First-principles data

FeGa$_2$Te$_4$ (No. 111) (+2% (001) biaxial strain) was studied in GGA-PBE, where its atomic volume equals 31.7 Å^3/atom.
Within LAK, Mo$_4$Ta$_3$Ti (No. 35) (+1% (010) biaxial strain) is found to have a density of electronic states g(E) within roughly 0.2 eV on either side of the Fermi level of 0.901 states/eV per atom.